| crystal | space group | system | method | remark | result |
|---|---|---|---|---|---|
| ordered In₀.₅Al₀.₅Sb | #115 | biaxially strained by -0.75% in the (001) plane | MACE-MPA-0 (machine-learned potential) | - | volume 32.6 Å³/atom |
| Sn₅MgO₆ | #156 | same cell size and shape as MgZn₅O₆ | BLYP | - | density of states within about 0.4 eV of the Fermi level 0.270 states/eV per atom |
| MoHfCN | #160 | - | revPBE | - | density of states within about 0.2 eV of the Fermi level 0.396 states/eV per atom; mean Fermi velocity 5.077 10⁵ m/s |
| NbTiSi₂ | #166 | - | DFT (PBEsol) | - | energy of formation -0.39 eV/atom |
| Ta3W3N4 | P4mm | - | DFT (PBEsol) | - | density of states within about 0.2 eV of the Fermi level 0.289 states/eV per atom |
| BaSr2Hf3O9 | P4/mmm | - | r2SCAN meta-GGA | doubtful: it includes the strain energy of another functional's geometry | energy of formation -3.73 eV/atom |
| Sn₂Mn₃V₃ | #6 | under uniaxial strain of +2% in the [010] direction, other dimensions fixed | DFT (PBEsol) | doubtful | density of states within about 0.2 eV of the Fermi level 0.799 states/eV per atom; spin polarisation near the Fermi level 8.02 %; largest spin moment on one atom 1.746 μB; energy relative to the unstrained cell 4.661 meV/atom; uniaxial stress, positive in tension 5.237 GPa |
| ordered NbS₁.₅Te₀.₅ | #44 | - | PET-OMat-S (machine-learned potential) | doubtful: it includes the strain energy of another functional's geometry | energy of formation -0.86 eV/atom |
| La2Ag2Hf3O10 | I4/mmm | - | DFT-LDA | doubtful | hole mass (harmonic mean over directions) 2.398 m_e |
| PbF2 | Fm-3m | - | vdW-DF | - | mean electron mass 0.64 m_e |
| ordered MoS₁.₂₅Se₀.₇₅ | #156 | - | optB88-vdW | doubtful: the gap is so narrow that the bands may be inverted | mean electron mass 0.78 m_e |
| TiBaS₃ | #38 | - | DFT (PBE) | - | energy of formation -1.62 eV/atom |
| NbP | #216 | - | DFT (PBEsol) | - | density of states within about 0.2 eV of the Fermi level 1.009 states/eV per atom; energy relative to the I41md structure 1082 meV/atom |
| Sn₂MgCaSrBaO₈ | #156 | - | r2SCAN meta-GGA | doubtful: it includes the strain energy of another functional's geometry | energy of formation -2.46 eV/atom |
| MgCO₃ | #62 | - | DFT (PBEsol) | - | calculated smallest direct gap 4.523 eV |
| Ca2Ag3Ga3 | Pm | -3% biaxial strain in the (010) plane | PET-OMat-S (machine-learned potential) | - | energy relative to the unstrained cell 8.920 meV/atom; mean in-plane stress, positive in tension -2.366 GPa |